PBEsol on r2SCAN geometries run on TaN (tantalum(III) nitride) [P-6m2], In interstitial (remark: not checked against measurements; it pushes an atom of N off its site) finished: dissolution energy of In, referenced to bulk In = 15.14 eV
r2SCAN+rVV10 on r2SCAN geometries run on an extra In atom in amorphous SiOₓ with x = 1.75, charge +3, Fermi level at mid-gap, mean over cells' lowest sites (remark: not checked against measurements; the glass is a bond-switching model) finished: E_sol (ref. bulk In) = 5.75 eV, incorporation energy relative to an isolated In atom = 3.10 eV
r2SCAN+rVV10 on rescaled r2SCAN geometries run on WSi2 (tungsten silicide) [I4/mmm], C at a vacancy trap on the Si sublattice, C next to 1 Si and 4 W, including the vacancy's formation, C taken from CH4 with release of H2, removed Si referred to the pure element (remark: not checked against measurements; vacancy energies converge slowly with the cell's size in this crystal) finished: solution energy without ZPE correction = 5.03 eV, dissolution energy with r2SCAN zero-point correction = 4.43 eV
DD-PBE0 on r2SCAN geometries run on interstitial Au impurity in hydrogenated silicon carbonitride dielectric (amorphous SiCN:H, [H] = 39 at.%), charge +1, Fermi level at mid-gap, mean over cells' lowest sites (remark: not checked against measurements; the glass is a bond-switching model) finished: incorporation energy relative to an isolated Au atom = -0.78 eV
RPBE on r2SCAN geometries run on TiSi (titanium monosilicide) [Pnma], substitutional Os on the Ti site (remark: not checked against measurements) finished: Os impurity formation energy, referenced to bulk Os and bulk Ti = 2.04 eV
RPBE on r2SCAN geometries run on RuSi [Pm-3m], Pt on Si's site, rich limits set by the pure elements or spontaneous vacancies, ignoring other compounds (remark: not checked against measurements) finished: solution energy of Pt under Ru-rich conditions, relative to bulk Pt = 1.71 eV, solution energy of Pt under Si-rich conditions, relative to bulk Pt = 2.18 eV
RPBE on r2SCAN geometries run on Ta2C (ditantalum carbide) [P-3m1], vanadium interstitial (remark: not checked against measurements) finished: dissolution energy of V, referenced to bulk V = 5.49 eV
RPBE on r2SCAN geometries run on ZrB2 (zirconium boride) [P6/mmm], Re interstitial (remark: not checked against measurements; may not be converged with the cell's size; it pushes an atom of B off its site) finished: dissolution energy of Re, referenced to bulk Re = 10.56 eV